crystal, space group, system, functional, remark, result
Al3BO6, Pnma, -, r2SCAN meta-GGA, -, bulk modulus 230 GPa
Sc4CO3, #221, -, r2SCAN meta-GGA, -, least plasma energy over polarisations 5.03 eV; ratio of the second-greatest to the greatest of the three principal plasma energies 1; share of sunlight that a flat surface absorbs 42 %; transmittance of daylight through a film 10 nm thick 76 %; plasmonic quality −ε1/ε2 at 633 nm 1.40; reflectance at 633 nm 61 %
Y3Al5Si, #189, -, GGA-PBEsol, -, formation energy -0.5 eV/atom
Hf4NbRhBi2, #140, -, r2SCAN+rVV10, -, volume 21 Å³/atom
BaZn2(AsO4)2, R-3, -, r2SCAN meta-GGA, -, magnetic moment 0.0 μB/atom
Bi2In2Se5, #164, -, r2SCAN+rVV10, -, volume 27 Å³/atom
Mo2SiAs, P-6m2, (11-21) surface, GGA-PBEsol, -, surface energy 2.4 J/m2
Bi8Fe5Cr3O24, #1, -, "r2SCAN+U, an upper bound", -, depth of the polar well 10.9 meV per atom; barrier to reversing the polarisation 32.3 meV per atom
Sc3GaN, #221, -, r2SCAN meta-GGA, -, "product of λ and the phonons' mean square energy in r2SCAN, with any correction for spin-orbit coupling 231 meV²; logarithmic mean energy of the phonons that couple in r2SCAN, with any correction for spin-orbit coupling 29.2 meV"
Mg2NiIrO6, P21/c, -, "r2SCAN+DMFT at 600 K, paramagnetic, with an assumed rate for phonons", with mostly assumed scattering, resistivity at 600 K by DMFT 204 μΩ cm
Ag2CuO4, #2, -, r2SCAN+U, -, density 5.94 g/cm³; energy above competing phases 141 meV/atom
NiPtO2, #47, "temperature: 300, mass of: Pt, mass: 106.4", "Boltzmann equation in PET-MAD, on a structure that the potential relaxed and DFT didn't, with Pt's mass set to 106.4", -, "share of the lattice thermal conductivity that is tunnelling between modes at 300 K by the Boltzmann equation in a learned potential, with one element's mass changed 0.05 %; share of the heat-carrying phonons' scattering that is by four-phonon collisions at 300 K by the Boltzmann equation in a learned potential, with one element's mass changed 5.1 %; free path beyond which half of the heat is carried at 300 K by the Boltzmann equation in a learned potential, with one element's mass changed 196.6 nm; lattice thermal conductivity along a at 300 K by the Boltzmann equation in a learned potential, with one element's mass changed 141.00 W/(m K); lattice thermal conductivity along b at 300 K by the Boltzmann equation in a learned potential, with one element's mass changed 144.43 W/(m K); lattice thermal conductivity along c at 300 K by the Boltzmann equation in a learned potential, with one element's mass changed 118.35 W/(m K)"
Zr2Nb12N, #123, -, "a learned potential, on a structure that the potential relaxed and DFT didn't", -, "volume by a learned potential, on a structure that it relaxed and DFT didn't 17.48 Å³ per atom; formation energy by a learned potential, on a structure that it relaxed and DFT didn't -0.223 eV per atom; energy above rivals by a learned potential, on a structure that it relaxed and DFT didn't 46 meV per atom"
InGa3N4, #8, -, r2SCAN meta-GGA, -, formation energy -0.5 eV/atom
TaNbS4, #187, -, "r2SCAN, for the best-conducting or the mean polarisation", -, photon energy at which transitions between bands give an ε2 of 1 for the best-conducting or the mean polarisation 1.68 eV; energy of the lowest plasmon for the best-conducting or the mean polarisation 1.10 eV
Cs6GaSb3, #194, -, HSE06+D3, -, magnetic moment 0.0 μB/atom
Hg2AuPO4, #55, (110) surface, r2SCAN meta-GGA, -, ionization potential 6.5 eV
Ca2InS3, #164, -, r2SCAN+rVV10, -, ratio of the second-greatest to the greatest of the three principal plasma energies 0.85; share of sunlight that a flat surface absorbs 78 %; transmittance of daylight through a film 10 nm thick 77 %; plasmonic quality −ε1/ε2 at 1550 nm 0.00; reflectance at 1550 nm 13 %
SnTe3O8, #206, -, G0W0 with spin-orbit coupling, -, theoretical band gap 5.2 eV
BaLaScZrO6, #4, -, "r2SCAN, of the electrons alone, at long wavelengths", -, birefringence 0.018; refractive index 2.131
NbWO4F2, #123, -, "r2SCAN, for the best-conducting or the mean polarisation", -, energy of the lowest plasmon for the best-conducting or the mean polarisation 1.88 eV
Cs6Rb2HfSnO8, #4, -, r2SCAN meta-GGA, -, volume 25 Å³/atom
AcAs, #225, -, HSE06 hybrid DFT, -, theoretical band gap 0.4 eV
C3F, #166, -, rev-vdW-DF2, -, theoretical band gap 4.3 eV
Hg2ZnIn6P5S4, I-4m2, -, r2SCAN+rVV10, -, magnetic moment 0.0 μB/atom
LiCuMn5Te8, P-42m, -, r2SCAN meta-GGA, -, volume 30 Å³/atom
chalcopyrite BeSnP2, -, -, r2SCAN meta-GGA, -, electronic permittivity by r2SCAN 9.81
Sr8Ni7H24, Pm-3m, -, GGA-PBEsol, -, shear modulus 45 GPa; Young's modulus 113 GPa
Hf(CN2)2, #60, -, r2SCAN meta-GGA, -, theoretical band gap 3.1 eV
WBSe3, #156, -, r2SCAN+rVV10, -, density 7.57 g/cm³; energy above competing phases 17 meV/atom; cohesive energy 5.01 eV/atom
Li5MgHf18N24, #65, (130) surface, r2SCAN meta-GGA, -, surface energy 1.5 J/m2
Ba4Pd3Cu3, R3m, -, r2SCAN+rVV10, -, shear modulus 10 GPa; Young's modulus 26 GPa